Formula & Space group & Case & Method & Remark & Result \\
\hline
Sc4N2Se3 & C2/m & (010) surface, 3.7 Å film & DFT (PBEsol) & - & surface energy 0.82 J/m² \\
Be4Si3GeP2Sb2As4 & P1 & - & MACE-MPA-0 (machine-learned potential) & - & volume 20.1 Å³ per atom \\
ZrInSn & Cmcm & (001) surface, 8.3 Å film & DFT-LDA & doubtful: it includes the strain energy of another functional's geometry & surface energy 1.40 J/m² \\
Na3K3AsP2H3 & R3 & - & PET-MAD-S 1.6 (machine-learned potential) & - & shear modulus (Hill average) 10.84 GPa; Young's modulus (Hill average) 27.47 GPa; highest zone-centre vibration of the computed cell 2218 cm⁻¹; energy of mixing from KNaPH and KNaAsH in the P3m1 structure 0.501 meV/atom; Poisson's ratio (Hill average) 0.267; longitudinal speed of sound in a polycrystal 4.183 km/s \\
Al4InAsSb4 & R3m & Pb at the In position (Pb_In), substitution level 1/4 & BLYP & - & calculated gap between filled and empty levels 0.000 eV \\
ZrGe2Si3N8 & Cc & neutral Ge self-interstitial (Ge_i), periodic cell with 28 atoms & DD-r²SCANH & - & calculated widest gap near the Fermi level 2.364 eV; calculated gap between filled and empty levels 1.942 eV \\
NiCo2Fe & P4mm & - & HSE06 hybrid DFT & - & density of states within about 0.2 eV of the Fermi level 0.476 states/eV per atom; spin polarisation near the Fermi level -61.63 %; largest spin moment on one atom 3.092 μB \\
CaNiSi3 & I4mm & neutral Ca vacancy, 25-atom cell, from the pure elements & MS-B86bl & doubtful: it includes the strain energy of another functional's geometry & formation energy 2.93 eV \\
ZnZrHfMg & P4mm & (110) surface, 8.7 Å thick layer & HISS+SOC & - & calculated band gap 0.00 eV \\
Ga6PAs2Sb3 & Cm & - & mBEEF & doubtful: it includes the strain energy of another functional's geometry & formation energy -0.28 eV per atom \\
CuBiO3 & P21/c & (001) surface, 8.4 Å film & PBEsol+U & - & electron affinity 4.94 eV \\
Sn3PdBa & I4mm & (100) surface, 4.9 Å thick layer & DFT (PBEsol) & - & surface energy 0.73 J/m² \\
PdSiSe3 & C2/m & - & r²SCAN+rVV10 & - & volume 23.9 Å³ per atom \\
RhVAs & Pnma & (100) surface, 12.1 Å thick layer & DFT (PBEsol) & doubtful & net magnetic moment 0.04 μB per atom \\
Ba2GaAsP & Pmmn & - & HSE06 hybrid DFT & - & density of states within about 0.2 eV of the Fermi level 0.279 states/eV per atom \\
CrPd4 & I4/m & (110) surface, 8.6 Å film & r2SCAN meta-GGA & not the ground state & net magnetic moment 0.68 μB per atom \\